First-principles data

trigonal TiNbAlC (P-3m1, #164), W-on-Ti substitution (WTi), 1/8 substitution by vdW-DF2 (remark: doubtful: it includes the strain energy of another functional's geometry) => energy of substitution 0.9 eV
trigonal SnGe5Si2 (P3m1, #156), Tl-on-Sn substitution (TlSn), 1/4 substitution by vdW-DF-cx => density of states N(E) averaged over approximately E_F ± 0.4 eV 0.096 states/eV per atom
YNbO4 (P21), (100) surface, 15.3 Å film by HSE06+D3(BJ)-ATM => VBM depth below vacuum 7.9 eV
trigonal SnSi3Ge4 (P3m1, #156) by GFN1-xTB (tight binding) => density of states N(E) averaged over approximately E_F ± 0.4 eV 0.122 states/eV per atom
GeSiN2O, (100) slab, slab thickness of about 10 Å, indexed in the ordered cell, N atoms nearest the surface replaced with As by PBEsol => electron affinity (EA) 3.9 eV
InGaAsSb (P3m1) by PBEsol => atomic volume 29 Å3/atom
V10B4PbSi (I422) by LAK => computed bandgap 0.0 eV
Be2ZnF6 (C222) by PBE+D3(BJ) (remark: doubtful: it includes the strain energy of another functional's geometry) => alloy formation enthalpy from the P6222 parent compounds BeF2 and ZnF2 -35.80 meV atom⁻¹